DFT results

crystal	system	functional	remark	result
amorphous Al2O3 with 7.2×10¹⁴ OH/cm²	reaction [C8H18O3P]H* + MoCl5 → [C8H18O3P]MoCl4* + HCl at a full inhibitor layer of octylphosphonic acid (bound by OctPO3H2 → OctPO3H2*; 4.5 per nm²), lateral cell area 1.11 nm², under 10 Pa of gas	transition-state theory on optB88-vdW//r2SCAN+rVV10	not checked against measurements; from a constrained structure, not a true saddle; one patch of a glass that a learned potential made; the reference layer relaxed to a lower form; the slab has a lower form; with estimated vibrations	kB T² d ln k/dT for the reaction from the adsorbed state at 400 °C 2.65 eV; log10 of the rate constant from the adsorbed state in s⁻¹ at 400 °C -9.5; base-10 logarithm of the reactive sticking coefficient, 400 °C -22.5
Ru(0001) (clean surface)	reaction [C6H8]H* + RuO4 → [C6H8]ORuO2(OH)* at a full inhibitor layer of 1-hexyne (bound by BuCCH → C6H9* + ½ H2; 6.3 per nm²), lateral cell area 1.57 nm², under 10 Pa of gas	transition-state theory on rev-vdW-DF2//r2SCAN+rVV10	not checked against measurements; an unconfirmed saddle; the adsorbed precursor is ionized, so this holds only at about one per cell; with estimated vibrations	kB T² d ln k/dT for the reaction from the adsorbed state at 250 °C 1.11 eV; log10 of the rate constant from the adsorbed state in s⁻¹ at 250 °C 0.1
bare Rh(111)	reaction RuO4 → RuO3* + O*, 0.99 nm² cell, gas at 10 Pa	transition-state theory on optB88-vdW//r2SCAN+rVV10	r2SCAN+rVV10 missed its lab check on sticking probabilities; a bond of the adsorbed molecule is much longer than in the gas; a higher saddle may lie on the way; a lower path may exist; its electronic state is in doubt; r2SCAN+rVV10's magnetism here may be an artefact	kB T² d ln k/dT for the reaction from the adsorbed state at 250 °C 0.02 eV; log10 of the rate constant from the adsorbed state in s⁻¹ at 250 °C 12.5
Si0.5Ge0.5(100)-2×1 surface with one hydrogen atom bonded to each end of every dimer	reaction Ge-H* + HfCp(NMe2)3 → Ge-Hf(C5H5)(NMe2)2* + HNMe2 (HfCp(NMe2)3 = (cyclopentadienyl)tris(dimethylamido)hafnium), lateral cell area 1.22 nm², under 10 Pa of gas	transition-state theory on r2SCAN+rVV10	this method missed its lab check on sticking probabilities; one random arrangement of the alloy	kB T² d ln k/dT for the reaction from the adsorbed state at 250 °C 0.27 eV; log10 A (s⁻¹), reaction from the adsorbed state, 250 °C 12.6; log10 of the rate constant from the adsorbed state in s⁻¹ at 250 °C 10.0; log10(k_rev/s⁻¹) at 250 °C 10.9; base-10 logarithm of the reactive sticking coefficient, 250 °C -3.5
Mo native oxide, modeled as a-MoO3 with 4.1 OH/nm²	reaction Ru(tmm)(CO)3 → Ru(tmm)(CO)2* + CO (Ru(tmm)(CO)3 = tricarbonyl(trimethylenemethane)ruthenium) at a full inhibitor layer of aniline (bound by aniline + OH* → C6H6N* + H2O; 2.7 per nm²), lateral cell area 1.46 nm², under 10 Pa of gas	transition-state theory on optB88-vdW//r2SCAN+rVV10	not checked against measurements; from a constrained structure, not a true saddle; one patch of a glass that a learned potential made; with estimated vibrations	kB T² d ln k/dT for the reaction from the adsorbed state at 250 °C 1.74 eV; log10 of the rate constant from the adsorbed state in s⁻¹ at 250 °C -2.7; log10(k_rev/s⁻¹) at 250 °C 7.9; base-10 logarithm of the reactive sticking coefficient, 250 °C -11.4
amorphous Si3N4 with 4.3 NH2 and 4.3 NH per nm²	reaction N-H* + MoCl5 → N-MoCl4* + HCl at a full inhibitor layer of phenol (bound by phenol → C6H5O* + H*; 1.7 per nm²), 1.16 nm² cell, gas at 10 Pa	transition-state theory on optB88-vdW//r2SCAN+rVV10	not checked against measurements; its edge-sharing tetrahedra may be unusually reactive; one patch of a glass that a learned potential made; the slab has a lower form; with estimated vibrations	kB T² d ln k/dT for the reaction from the adsorbed state at 400 °C 1.02 eV; log10 of the rate constant from the adsorbed state in s⁻¹ at 400 °C 5.6; log10(k_rev/s⁻¹) at 400 °C 9.1; base-10 logarithm of the reactive sticking coefficient, 400 °C -1.1
Cu(111) (clean surface)	reaction Ru(tmm)(CO)3 → Ru(tmm)(CO)2* + CO* (Ru(tmm)(CO)3 = tricarbonyl(trimethylenemethane)ruthenium) at a full inhibitor layer of 1,3-diisopropylimidazol-2-ylidene (bound by IiPr → IiPr*; 1.3 per nm²), lateral cell area 1.48 nm², under 10 Pa of gas	transition-state theory on rev-vdW-DF2//r2SCAN+rVV10	not checked against measurements; from a constrained structure, not a true saddle; the inhibitors move aside, over an unknown barrier; the top may be a constrained point on the way into the layer; with estimated vibrations	kB T² d ln k/dT for the reaction from the adsorbed state at 250 °C 1.15 eV; log10 of the rate constant from the adsorbed state in s⁻¹ at 250 °C 1.0; log10(k_rev/s⁻¹) at 250 °C 3.3; log10 of the forward turnover frequency in s⁻¹ at 250 °C, neglecting the reverse reaction -9.6
a-HfO2 surface covered with fluorine at 6.7 atoms/nm²	reaction F* + Hf(MeCp)2Me(OMe) → OMe* + Hf(MeCp)2MeF (Hf(MeCp)2Me(OMe) = methoxo(methyl)bis(methylcyclopentadienyl)hafnium), lateral cell area 1.19 nm², under 10 Pa of gas	transition-state theory on rev-vdW-DF2//r2SCAN+rVV10	this method missed its lab check on sticking probabilities; one patch of a glass that a learned potential made; the saddle may be that of another motion; the slab has a lower form	kB T² d ln k/dT for the reaction from the adsorbed state at 250 °C 0.78 eV; log10 of the rate constant from the adsorbed state in s⁻¹ at 250 °C 4.8; log10(k_rev/s⁻¹) at 250 °C 8.4; base-10 logarithm of the reactive sticking coefficient, 250 °C -1.8
model ruthenium native oxide, disordered RuO2 on Ru(0001), OH density 3.8 per nm²	reaction Ru(EtCp)2 → C14H17Ru* + H* (by C-H scission; Ru(EtCp)2 = bis(ethylcyclopentadienyl)ruthenium) at a full inhibitor layer of butanethiol (bound by BuSH + OH* → C4H9S* + H2O; 3.8 per nm²), less one molecule per cell,, lateral cell area 1.57 nm², under 10 Pa of gas	transition-state theory on rev-vdW-DF2//r2SCAN+rVV10	not checked against measurements; an unconfirmed saddle; its electronic state is in doubt; one patch of a glass that a learned potential made; the reference layer relaxed to a lower form; with estimated vibrations	kB T² d ln k/dT for the reaction from the adsorbed state at 250 °C 2.09 eV; log10 of the rate constant from the adsorbed state in s⁻¹ at 250 °C -6.5; log10 of the forward turnover frequency in s⁻¹ at 250 °C, neglecting the reverse reaction -13.9
amorphous TiO2 surface with an OH density of 4.1 nm⁻² and chemisorbed O-Ru(C6H6)(chd·H)* formed when Ru(C6H6)(chd) reacts at O-H* with H transferred to the chd ligand	reaction Ru(C6H6)(chd·H)* + H2 → RuH(C6H6)* + chd·H2, lateral cell area 1.46 nm², under 10 Pa of gas	transition-state theory on r2SCAN+rVV10	not checked against measurements; a lower path may exist; one patch of a glass that a learned potential made	kB T² d ln k/dT for the reaction from the adsorbed state at 250 °C 1.08 eV; log10 A (s⁻¹), reaction from the adsorbed state, 250 °C 13.0; log10 of the rate constant from the adsorbed state in s⁻¹ at 250 °C 2.6; log10(k_rev/s⁻¹) at 250 °C 9.2; base-10 logarithm of the reactive sticking coefficient, 250 °C -10.3
bare (100) face of TiN	reaction MoO2Cl2 → MoO2Cl2* (between the inhibitors) at a full inhibitor layer of p-toluidine (bound by toluidine → C7H8N* + ½ H2; 5.6 per nm²), less one molecule per cell,, lateral cell area 1.78 nm², under 10 Pa of gas	transition-state theory on rev-vdW-DF2//r2SCAN+rVV10	not checked against measurements; from a constrained structure, not a true saddle; the top may be a constrained point on the way into the layer; with estimated vibrations	kB T² d ln k/dT for the reaction from the adsorbed state at 400 °C 1.56 eV; log10 of the rate constant from the adsorbed state in s⁻¹ at 400 °C -0.8; log10(k_rev/s⁻¹) at 400 °C -12.0; base-10 logarithm of the reactive sticking coefficient, 400 °C -14.7
model native oxide of copper, Cu2O(100) with 5.6 bridging OH per nm², holding the surface product of O-H* + MoF6 → O-MoF5* + HF	reaction MoF5* + H2 → MoHF4* + HF, lateral cell area 1.43 nm², under 10 Pa of gas	transition-state theory on r2SCAN+rVV10	not checked against measurements; a lower path may exist; a spin crossing wasn't calculated; the precursor's own reaction is doubtful; the saddle covers only part of the step	kB T² d ln k/dT for the reaction from the adsorbed state at 250 °C 1.14 eV; log10 A (s⁻¹), reaction from the adsorbed state, 250 °C 10.8; log10 of the rate constant from the adsorbed state in s⁻¹ at 250 °C -0.2; log10(k_rev/s⁻¹) at 250 °C 11.1; base-10 logarithm of the reactive sticking coefficient, 250 °C -15.2